Calculated properties

When a surface Ru atom (bonded to H and 9 Ru; level with the adsorbate-free surface's top heavy atom; one of 4 alike) beside reacted H2 (split into 2 × H (on Ru)) on bare Ru(0001) (coverage 0.99 per nm²) is calculated with r2SCAN ΔSCF on r2SCAN+rVV10 geometries (remark: other products may be lower), the core-level Ru 3d5/2 binding energy (from the Fermi level, calibrated to one measured line) is 279.68 eV, the core-level Ru 3d5/2 binding-energy shift (relative to the substrate's own line) is -0.32 eV, the initial-state part of the Ru 3d5/2 shift (relative to the substrate's own line) is -0.25 eV and the final-state (screening) part of the Ru 3d5/2 shift (relative to the substrate's own line) is -0.07 eV.
When a surface Ru atom (bonded to 6 Al and 4 Ru, and to O and C of the adsorbate; 0.1 Å above the adsorbate-free surface's top heavy atom; one of 2 alike) beside reacted Cr(CO)6 (split into C5CrO5 (on Al and Ru) and CO (on Al and Ru)) on bare RuAl(110) (coverage 1.00 per nm²) is calculated with RPBE ΔSCF on r2SCAN+rVV10 geometries (remark: its lab check passed, but had no case like this; its calibration, in a metal, may not carry over; other products may be lower), the core-level Ru 3d5/2 binding energy (from the Fermi level, calibrated to one measured line) is 278.92 eV.